Calculated properties

diamond-cubic Ge (001) [Fd-3m], 10.0 Å film, hydrogen-capped / DFT (PBE) / electron affinity 3.62 eV
α-quartz SiO2 (0001), 9.1 Å film / revPBE+D3(BJ) / electron affinity 4.41 eV [measured: SiO2 (amorphous): electron affinity 0.9 eV (298 K)]
Bi2Sb2TeSe5, 2D sheet / revPBE+D3(BJ) / electron affinity 4.91 eV
GeS, Te-for-S substitution in a sheet, 1 in 16 / DFT (PBEsol) / electron affinity 3.34 eV
monoclinic Ge2SeTe [P2_1/m], 2D sheet, 1 layer / LDA+SOC / electron affinity 3.95 eV
orthorhombic SnGeO4 (010) [Cmmm], 9.8 Å film / HSE06@PBE / electron affinity 6.06 eV
rhombohedral MgZnO2 (11-20) [R3m], 4.9 Å film / DFT (PBE) / electron affinity 3.44 eV
tetragonal rutile SnO2 (110), 10.1 Å film / TPSS / electron affinity 6.28 eV [measured: SnO2 (P42/mnm): electron affinity 4.9 eV]
orthorhombic Ge2SSe [Pmc2_1], 2D sheet, 2 layers / DFT-LDA (remark: doubtful) / electron affinity 3.71 eV
rhombohedral ScCdInO4 (11-20) [R3m], 8.5 Å film / PBE0 / electron affinity 2.82 eV
monoclinic Sb3GaSeS3Te2 [Cm], 2D sheet, 2 layers / r²SCAN+D3(BJ) (remark: doubtful) / electron affinity 5.55 eV
monoclinic Te2GeO6 (010) [P2_1/c], 13.8 Å film / revPBE+D3(BJ) / electron affinity 4.06 eV